Computed values

Calculations on NiRhSn2 intermetallic (Pmc2_1) with DFT-r2SCAN yield an interband ε2 at 0.5 eV of 39, an interband ε2 at 0.75 eV of 43, an interband ε2 at 1 eV of 35, an interband ε2 at 1.25 eV of 29, an interband ε2 at 1.5 eV of 24 and an interband ε2 at 2 eV of 17.

With DFT-r2SCAN, we obtain for V2WMn (P4/mmm) an interband ε2 at 0.5 eV of 54, an interband ε2 at 0.75 eV of 39, an interband ε2 at 1 eV of 36, an interband ε2 at 1.25 eV of 37, an interband ε2 at 1.5 eV of 40 and an interband ε2 at 2 eV of 29.

With DFT-r2SCAN, we obtain for CoCu2Al8 intermetallic (C2/m) an interband ε2 at 0.5 eV of 78, an interband ε2 at 0.75 eV of 73, an interband ε2 at 1 eV of 63, an interband ε2 at 1.25 eV of 52, an interband ε2 at 1.5 eV of 42 and an interband ε2 at 2 eV of 30.

With DFT-r2SCAN, we obtain for LaPd8In2 intermetallic (C2/m) an interband ε2 at 3 eV of 12 and an interband ε2 at 5 eV of 7.0.

With DFT-r2SCAN, we obtain for Mg2Ir3PtSn4 intermetallic (P-4m2) an interband ε2 at 3 eV of 9.7 and an interband ε2 at 5 eV of 7.3.

Calculations on PbGaTeO6 (P-31c) with DFT-r2SCAN yield an interband ε2 at 0.5 eV of 0.03, an interband ε2 at 0.75 eV of 0.01, an interband ε2 at 1 eV of 0.00, an interband ε2 at 1.25 eV of 0.00, an interband ε2 at 1.5 eV of 0.06 and an interband ε2 at 2 eV of 2.3.

With r2SCAN+rVV10, we obtain for the calcium hafnium antimonide CaHfSb (P4/nmm) an interband ε2 at 0.5 eV of 0.50, an interband ε2 at 0.75 eV of 5.5, an interband ε2 at 1 eV of 11, an interband ε2 at 1.25 eV of 17, an interband ε2 at 1.5 eV of 17 and an interband ε2 at 2 eV of 11.

Calculations on the barium cadmium fluoride BaCd2F7 (I4/mmm) with DFT-r2SCAN yield an interband ε2 at 0.5 eV of 13, an interband ε2 at 0.75 eV of 3.4, an interband ε2 at 1 eV of 1.9, an interband ε2 at 1.25 eV of 1.2, an interband ε2 at 1.5 eV of 0.76 and an interband ε2 at 2 eV of 0.29.